Calculated properties

compound, space group, case, method, result
NaLiAg2HfS4, P-42m, +1% biaxial strain in the (001) plane, DSH, calculated E_g (direct) 4.786 eV
intermetallic MnAu2Ga, No. 225, uniaxially strained by +1.2% along [110], r²SCAN, cell volume per atom 16.4 Å^3/atom
Sr2MnO3, Immm, -, PBEsol+U, total magnetic moment per atom 0.61 μ_B/atom
intermetallic Al3TiRh4, No. 123, -, PET-OMAD-S (machine-learned potential), lowest q = 0 optical phonon frequency ν_opt (minus sign if imaginary) 136.8 1/cm